First-principles data

* triclinic AgCu₆VMo₅O₂₄ in P1, No. 1: r²SCAN+U with independent particles and r²SCAN+U's gap ε∞ (IPA) 5.83, linear absorption coefficient at a wavelength of 589 nm 6.16 per μm, photovoltaic efficiency limit for an absorber thickness of 30 nm 3.4 %
* cubic intermetallic Y₄PtZn in F4̄3m, No. 216: r2SCAN meta-GGA atomic volume 25.8 Å3/atom